{"compound": "the reaction HCl* → Cl* + H* on Rh(111) precovered with 4.0 Cl per nm²", "system": "1.01 nm² cell", "method": "harmonic transition-state theory on RPBE//rev-vdW-DF2", "remark": "the saddle is mainly another motion than the bond's breaking", "log10 of the backward rate constant in s⁻¹ (300 °C, per site at unit coverages)": 6.7}
{"compound": "H* + Ta(C2H5)(CH3)3Cl* → C2H6* + Ta(CH3)3Cl* on Al-terminated Al3Ta(110)", "method": "harmonic transition-state theory on optB88-vdW//rev-vdW-DF2", "remark": "the same calculation in rev-vdW-DF2 missed its lab check on barriers; only an estimate, as no saddle converged", "log10 of the backward rate constant in s⁻¹ (300 °C, per site at unit coverages)": -6.8}
{"compound": "decomposition of surface-bound CH4 to surface-bound CH3 and hydrogen adatom on Mo(111)", "method": "harmonic transition-state theory on RPBE//rev-vdW-DF2", "log10 of the backward rate constant in s⁻¹ (300 °C, per site at unit coverages)": 6.2, "log10 of the reaction probability per collision from the gas (300 °C)": -8.1}
{"compound": "SiF2N(CH3)2(ads) → SiFN(CH3)2(ads) + F(ads) on Si-terminated tetragonal MoSi2(112)", "method": "harmonic transition-state theory on rev-vdW-DF2", "remark": "this method missed its lab check on barriers; the surface itself rearranges", "log10 of the backward rate constant in s⁻¹ (300 °C, per site at unit coverages)": 8.5}